compound  space group  system  method  remark  result
ordered Hf0.5Zr0.5O2  Pc  carbon-scandium pair (C_O–Sc_Hf), polar orthorhombic phase, Hf and Zr in alternate (001) planes, charge +2, spin 1/2, on the O site with 1 Hf and 2 Zr at a mean 2.11 Å, about C1 symmetry, nucleus: Zr with 6 O at 2.02 to 2.35 Å and 1 C at 2.22 Å, 2.22 Å from the atom with the most spin  r2SCAN on HSE06 geometries  -  e²qQ/h (⁹¹Zr) 68.8 MHz; integrated spin magnetization in the atom's Voronoi volume 0.101 electrons
ZrSiO4  I41/amd  F on O's site next to a vacancy of O, charge -2, spin 1/2, about Cs symmetry, nucleus: Zr with 6 O at 2.11 to 2.33 Å and 1 F at 2.26 Å, 3.38 Å from the atom with the most spin  r2SCAN on HSE06 geometries  not checked against measurements  e²qQ/h (⁹¹Zr) -28.8 MHz
m-ZrO2  -  carbon-lanthanum pair (C_O–La_Zr), charge 0, spin 1/2, on the O site with 4 Zr at a mean 2.21 Å, about C1 symmetry, nucleus: Zr with 6 O at 2.03 to 2.22 Å and 1 C at 2.54 Å, 2.54 Å from the atom with the most spin  PBEsol on HSE06 geometries  -  e²qQ/h (⁹¹Zr) -31.1 MHz; integrated spin magnetization in the atom's Voronoi volume 0.060 electrons
m-HfO2  -  titanium-zirconium pair (Ti_Hf–Zr_Hf), charge -2, spin 1, about C1 symmetry, nucleus: Zr with 7 O at 1.96 to 2.31 Å, part of the defect, 3.91 Å from the atom with the most spin  PBEsol on HSE06 geometries  not checked against measurements  e²qQ/h (⁹¹Zr) -33.6 MHz